Computed values

According to DFT-HSE06, BiVO₂F₆ (Amm2) has a theoretical minimum direct band gap of 3.61 eV and a theoretical E_gap with SO coupling of 3.42 eV.
At the DFT-r2SCAN level, Sc9Pt10 (P4/m) shows a magnetic moment of 0.00 μB per atom.
At the DFT-r2SCAN level, Sc₂Si₂Te₃Se₃ (P1) shows a magnetic moment of 0.00 μB per atom.
According to DFT-HSE06, the samarium magnesium palladium oxide Sm₂MgPdO₆ (P2₁/c) (remark: 4f levels left out) has a theoretical band gap of 3.42 eV.
According to DFT-r2SCAN, K₅Mo₄SbO₁₆ (P1) (spin-unpolarized) has a formation enthalpy of -2.13 eV atom⁻¹.
At the DFT-r2SCAN level, GdGe39SbTe8Se31 (P1) shows a formation enthalpy of -0.17 eV atom⁻¹.
At the DFT-r2SCAN level, a He interstitial defect (Heᵢ) in strontium zirconium nitride SrZr₄N₆ (P2/m) shows a single-atom helium binding energy in the host of -0.24 eV, a change in cell volume induced by one extra helium atom of 1.3 Å^3 and a Δμ_tot of the cell upon incorporation of a single He atom of 0.00 Bohr magnetons.
At the the study of doping limits (r²SCAN+rVV10, against HSE06's band edges) level, the strontium calcium tin telluride SrCa₂SnTe₄ (P4/mmm) shows an upper limit of the Fermi level under n-type doping, measured down from the CBM of 0.64 eV.
At the HSE06, as a correction to r²SCAN+rVV10 level, the (100) surface of Rb2CuP (Cmcm) shows a HSE06 ionisation potential (IP) of 1.47 eV and an EA (HSE06, most stable surface) of -0.41 eV.
At the a learned potential, on slabs that it relaxed and DFT didn't level, the Sc-Zr-In compound Sc₄Zr₄In (I4/mmm) (face: (0 0 1)) shows an area-weighted surface energy of the Wulff shape (MLIP-relaxed slabs, no DFT relaxation) of 1.62 J/m^2, a surface area share of the dominant form in the equilibrium morphology (slabs relaxed by ML potential, not DFT) of 33 %, a flatness of the Wulff construction from slabs optimized with a machine-learned interatomic potential and not with DFT of 1.01, an elongation of the Wulff polyhedron based on surface slabs relaxed by a machine-learned force field instead of DFT of 1, a Wulff shape sphericity (MLIP-relaxed slabs, no DFT relaxation) of 0.96 and a Wulff area fraction of {001} from slabs relaxed with a machine-learned potential and not with DFT of 12 %.
According to r²SCAN+rVV10, ordered CsI₀.₂₅Cl₀.₇₅ (P4/mmm) has a formation enthalpy of -2.18 eV atom⁻¹.
According to r²SCAN+rVV10, CsTcO4 (Pnma) has a hole self-trapping energy of 0.65 eV and a hole polaron level depth (ε_pol − E_VBM) of 1.92 eV.
At the DFT-r2SCAN level, RbNaGe₂O₅(001) surface (P2₁/c) (another cut of the same face) shows a γ_surf of 0.36 J/m^2.
According to DFT-HSE06, a neutral O vacancy in Mg3W2TeO12 (P2/c) has a vacancy-induced Δμ_tot of 0.00 Bohr magnetons.
According to DFT-r2SCAN, Ni10Cu2Zn4N3 (I4/mmm) has a calculated density of 8.40 g cm⁻³, a decomposition energy ΔEd (compound minus competing phases) of 19 meV/atom, a cohesion energy of 4.07 eV atom⁻¹ and a total DOS at the Fermi energy of 0.35 per eV per atom.
At the DFT-r2SCAN level, ordered In₀.₂₅Ga₀.₇₅As (P4̄3m) shows a magnetic moment of 0.00 μB per atom.
According to DFT-r2SCAN, a (116) slab of calcium palladium arsenide CaPdAs (I4₁md) (remark: on the Pd side of (116), next to Pd) has an Ea(H₂* dissociation, r2SCAN) of 0.04 eV and a r²SCAN transition state energy for dissociative chemisorption of H₂ of -0.21 eV.
At the DFT-r2SCAN level, Zr2GaC (P63/mmc) shows a formation enthalpy of -0.83 eV atom⁻¹.
According to r²SCAN, against HSE06's band edges, a B dopant on a Si site (B(Si)) in silicon disulfide (I4̄2d) has a donor level below the CBM of 3.14 eV.
According to r²SCAN+rVV10, thallium tantalum selenide(110) surface (I4̄3m) has a γ_surf of 0.26 J/m^2.
According to DFT-r2SCAN, the Fe-Co-Rh compound Fe₃CoRh₄ (Im3̄m) has a calculated density of 9.95 g cm⁻³, a decomposition energy ΔEd (compound minus competing phases) of 4 meV/atom, a cohesion energy of 5.24 eV atom⁻¹ and a total DOS at the Fermi energy of 0.54 per eV per atom.
At the r²SCAN+D4 level, Li₁₄Pt₅B₁₀C₁₀(0001) surface (R3̄m) shows a γ_surf of 0.27 J/m^2.
At the r²SCAN+rVV10 level, In₃SeS₄ (Cm) shows a magnetic moment of 0.00 μB per atom.
At the DFT-HSE06 level, Co₄Sc₃Cr₂V₃O₁₆ (P2₁) shows a theoretical band gap of 2.80 eV.
At the DFT-r2SCAN level, the cobalt manganese rhodium oxide CoMn₂Rh₃O₈ (R3̄m) shows a cell volume per atom of 10.9 A^3/atom.
At the r²SCAN+U level, LiMnP3O9 (P212121) (remark: the magnetic order is undecided) shows a magnetic moment of 0.00 μB per atom.
According to DFT-r2SCAN, GaMoO4 (C2/m) has a site magnetic moment (max.) of 0.41 Bohr magnetons, a μ0M of 0.00 T and an energy gain of the FM state over the most stable alternative spin configuration of -1.8 meV per magnetic atom.
At the DFT-r2SCAN level, a (101̄0) slab of strontium niobium oxide Sr₇Nb₂O₁₂ (R3̄) shows a γ_surf of 1.10 J/m^2.
According to DFT-r2SCAN, the calcium lutetium silicide CaLuSi₂ (Pmma) has a calculated density of 5.22 g cm⁻³, a decomposition energy ΔEd (compound minus competing phases) of 24 meV/atom, a cohesion energy of 4.64 eV atom⁻¹ and a total DOS at the Fermi energy of 0.35 per eV per atom.
At the DFT-r2SCAN level, RbSc₂B₂O₂ (P3̄m1) shows a calculated density of 4.28 g cm⁻³, a decomposition energy ΔEd (compound minus competing phases) of 175 meV/atom, a cohesion energy of 5.77 eV atom⁻¹ and a total DOS at the Fermi energy of 0.17 per eV per atom.
At the r²SCAN+rVV10 level, NaSr2Nb3Ru8Sn5 (P4/mmm) shows a theoretical band gap of 0.00 eV.
According to r²SCAN+rVV10, Sb₈Te (P3̄m1) has a magnetic moment of 0.00 μB per atom.